DFT results

At the GGA-PBEsol level, LiRuO₃ in R3̄c, rhombohedral (remark: doubtful: a missing or small moment may come from starting with too little spin, or none) shows a density of states within about 0.4 eV of the Fermi level of 0.624 states/eV per atom. According to SCAN+rVV10, a neutral Nb-on-Cu antisite in NbIrCu4 in F-43m (24-atom cell) has a density of states within about 0.4 eV of the Fermi level of 0.469 states/eV per atom. At the HISS level, a neutral Pt vacancy (9-fold site) in LaPt3Sb in I4mm (25-atom cell) shows a density of states within about 0.4 eV of the Fermi level of 0.431 states/eV per atom. At the GGA-PBEsol level, a Cr atom occupying a Mo lattice site (site 4 of 5) in TiNbMo₅ in Fmm2, orthorhombic (10% Cr doping) shows a density of states within about 0.4 eV of the Fermi level of 0.831 states/eV per atom. According to r²SCAN, a Mn atom occupying a Co lattice site in RhCoZnSn in F4̄3m, cubic (12.5% Mn doping) has a density of states within about 0.4 eV of the Fermi level of 0.420 states/eV per atom, a spin polarisation near the Fermi level of 0.94 % and a largest spin moment on one atom of 3.541 μB. At the GGA-PBEsol level, a neutral Mn-site vacancy in Mn₂FeGa in P4/mmm, tetragonal (calculated in a cell of 32 atoms) shows a density of states within about 0.4 eV of the Fermi level of 0.926 states/eV per atom, a spin polarisation near the Fermi level of 14.81 %, a net spin moment of the cell of 43.8 μB and a largest spin moment on one atom of 2.082 μB. At the DFT-LDA level, A15 Nb₃Rh shows a density of states within about 0.4 eV of the Fermi level of 0.916 states/eV per atom. According to GGA-PBEsol, FeCo5Ge3 in P63/mcm has a density of states within about 0.4 eV of the Fermi level of 1.027 states/eV per atom, a spin polarisation near the Fermi level of -27.33 % and a largest spin moment on one atom of 2.449 μB. According to GGA-PBEsol, a Cu atom occupying a Pt lattice site in ZrPtIn₅ in P4/mmm, tetragonal (1 out of 4) has a density of states within about 0.4 eV of the Fermi level of 0.480 states/eV per atom. At the r²SCAN level, LaIrPdGa₂ in P4/nmm, tetragonal shows a density of states within about 0.4 eV of the Fermi level of 0.680 states/eV per atom. At the GGA-PBEsol level, a Mg atom occupying a Ti lattice site in B11 TiAg in P4/nmm, tetragonal (1 out of 16) shows a density of states within about 0.4 eV of the Fermi level of 0.619 states/eV per atom. According to WC, SrCu3Ge2 in C2/m has a density of states within about 0.4 eV of the Fermi level of 0.397 states/eV per atom. According to DFT-LDA, Ti₁₀CuSb₅ in C2, monoclinic has a density of states within about 0.4 eV of the Fermi level of 1.001 states/eV per atom. According to r²SCAN, a Be atom occupying a Sn lattice site in Ti₃Sn in Pm3̄m, cubic (1 out of 8) has a density of states within about 0.4 eV of the Fermi level of 1.310 states/eV per atom. According to GGA-PBEsol, a Nb atom occupying a Ta lattice site in Zr₂TaWC₄ in P2/m, monoclinic (1 out of 4) has a density of states within about 0.4 eV of the Fermi level of 0.301 states/eV per atom. At the DFT-LDA level, neutral Mg on the Zr site (site 2 of 2) in MgZr₃ in Pmmn, orthorhombic (calculated in a cell of 32 atoms) shows a density of states within about 0.4 eV of the Fermi level of 1.106 states/eV per atom. At the rMS-RPBEl level, a neutral Ni-site vacancy in NiAu₇ in Fm3̄m, cubic (calculated in a cell of 32 atoms) (remark: doubtful: the average over energy may be far from the value at the Fermi level itself, and can even change the other way) shows a density of states within about 0.4 eV of the Fermi level of 0.522 states/eV per atom. At the GGA-PBEsol level, In2BiSe4 in Imma shows a density of states within about 0.4 eV of the Fermi level of 0.254 states/eV per atom. At the HSE level, a vanadium atom occupying a Fe lattice site in cubic SrFeO₃ (1 out of 7) shows a density of states within about 0.4 eV of the Fermi level of 0.069 states/eV per atom, a spin polarisation near the Fermi level of 99.56 %, a net spin moment of the cell of 25 μB and a largest spin moment on one atom of 3.701 μB. At the MS-B86bl level, a Si atom occupying a Sb lattice site in Y₆FeSb₂ in P6̄2m, hexagonal (1 out of 6) shows a density of states within about 0.4 eV of the Fermi level of 0.935 states/eV per atom, a net spin moment of the cell of 0.001 μB and a largest spin moment on one atom of 2.036 μB. According to GGA-PBEsol, A15 V₃Ge has a density of states within about 0.4 eV of the Fermi level of 1.275 states/eV per atom. According to HSE, neutral interstitial Co in SrCo₂Ga₃ in Cmcm, orthorhombic (calculated in a cell of 24 atoms) has a density of states within about 0.4 eV of the Fermi level of 0.219 states/eV per atom, a spin polarisation near the Fermi level of 8.22 %, a net spin moment of the cell of 14.55 μB and a largest spin moment on one atom of 1.866 μB. According to HSEsol, a S atom occupying a Te lattice site in Zr₆RuTe₂ in P31m, trigonal (1 out of 6) has a density of states within about 0.4 eV of the Fermi level of 0.535 states/eV per atom. According to GGA-PBEsol, a sheet of Ta3Mo3S5NSe6 (middle pair) (remark: doubtful: the cells may differ in a second way, such as a distortion that only some of them made, so their differences needn't come from the stated change) has a density of states within about 0.4 eV of the Fermi level of 0.505 states/eV per atom. At the HSE level, neutral Rh on the Ge site in La₂Rh₃Ge in R3̄m, rhombohedral (calculated in a cell of 24 atoms) shows a density of states within about 0.4 eV of the Fermi level of 0.393 states/eV per atom. At the HSE level, La₈Ga₂Si in P1̄, triclinic shows a density of states within about 0.4 eV of the Fermi level of 0.803 states/eV per atom. According to GGA-PBEsol, a neutral Cu-site vacancy in SrCuGe in P6̄m2, hexagonal (calculated in a cell of 24 atoms) has a density of states within about 0.4 eV of the Fermi level of 0.612 states/eV per atom. At the r²SCAN level, WTi2S6 in P-31m shows a density of states within about 0.4 eV of the Fermi level of 0.445 states/eV per atom, a spin polarisation near the Fermi level of 5.66 % and a largest spin moment on one atom of 0.707 μB. At the SCAN+rVV10 level, YbAgSe₂ in P2₁2₁2₁, orthorhombic shows a density of states within about 0.4 eV of the Fermi level of 0.000 states/eV per atom. At the vdW-DF2 level, Fe3Co in I4/mmm shows a density of states within about 0.4 eV of the Fermi level of 0.902 states/eV per atom, a spin polarisation near the Fermi level of 0.22 % and a largest spin moment on one atom of 2.468 μB. According to r2SCAN+SOC, Ti₄AuZn in P4/mmm, tetragonal has a density of states within about 0.4 eV of the Fermi level of 0.690 states/eV per atom. At the GGA-PBEsol level, a Ta atom occupying a Ti lattice site in TiNb₂Ga₂ in P4/mbm, tetragonal (1 out of 6) shows a density of states within about 0.4 eV of the Fermi level of 0.695 states/eV per atom.